First-principles data

According to r2SCAN, N1 O1 Ti4 (space group P2/m, no. 10) has a resistivity at 300 K of a square wire 8 nm wide in r2SCAN of 32.5 μΩ cm.

According to r2SCAN, the (213) surface plane of Co1 Fe5 (space group P4/mmm, no. 123) has a surface energy of 2.75 J/m².

According to r2SCAN, the (001) surface plane of Cu2 S3 Si1 (space group P21/c, no. 14) has an ionization potential of 4.94 eV.

According to r2SCAN, N1 Ni2 W3 (space group P4132, no. 213) has a formation energy of -0.19 eV per atom.

According to HSE06, Ag2 Hg1 Se4 Si1 (space group Pmn21, no. 31) has a volume of 26.0 Å³ per atom.

At the r2SCAN+rVV10 level, YThAs2 (space group I41/amd) shows a net magnetic moment of 0.00 μB per atom.

At the Meep, on r2SCAN+rVV10 level, Bi1 Mg3 Pd4 (space group Im-3m, no. 229) shows a contrast of the mask's dense lines of 95.4 % and a mask's difference in best focus between two pitches of 10.4 nm.

At the HSE06 level, Ga4 Mn1 S8 Zn1 (space group P-4, no. 81) shows a calculated least direct gap of 3.48 eV and a calculated band gap with spin-orbit coupling of 3.48 eV.

According to r2SCAN, In1 Li2 Mg1 (space group Fm-3m, no. 225) has a ratio of the second-greatest to the greatest of the three principal plasma energies of 1, a plasmonic quality −ε1/ε2 at 350 nm of 1.58, a reflectance at 350 nm of 72 % and a contrast of the reflectance between polarisations at 350 nm of 0 points.

According to r2SCAN, the (312) surface of pyrite-type SnO2 (space group Pa-3) has a surface energy of 1.58 J/m².

According to phonons alone in PBEsol, at 300 K, Cd7 Cs3 (space group Cmmm, no. 65) has a mean free path of electrons at 300 K of 2.0 nm.

At the HSE06 level, CsSmSe4 (space group P4/nbm) shows a highest vibration at Γ, without the longitudinal shift, in HSE06 of 275 cm⁻¹, a scattering efficiency of the strongest Raman line above 50 cm⁻¹ in HSE06 of 4036.7 10⁻⁹ per cm and steradian, a scattering efficiency of all the Raman lines above 50 cm⁻¹, longitudinal ones aside, in HSE06 of 6566.1 10⁻⁹ per cm and steradian, a share of the strongest Raman line in the spectrum's area, in HSE06 of 61 % and a frequency of the strongest Raman line in HSE06 of 267 cm⁻¹.